Computed values

We ran DFT-PBEsol on Co (#194) (pure shear stress on the (10-10) plane in the [-12-10] direction) and found that its shortest Co–Co bond length at peak stress among bonds present in the unstrained crystal is 2.38 Å and its length of the longest original Co–Co bond at the stress maximum is 2.63 Å.